Simulation summary

[optB88-vdW//rev-vdW-DF2] reaction Ni(Me-amd)2(g) + 7 CH3CH2OH(g) → Ni(s) + 7 CH2CHOH(g) + 2 N2(g) + 8 CH4(g), Me-amd: N,N'-dimethylacetamidinate (remark: this method missed its lab check, putting depositions too far uphill): electronic reaction energy = 1.73 eV, reaction free energy with each gas at 1 bar (200 °C) = -5.24 eV, reaction free energy with each gas at 1 bar (300 °C) = -6.49 eV, reaction free energy with each gas at 1 bar (400 °C) = -7.73 eV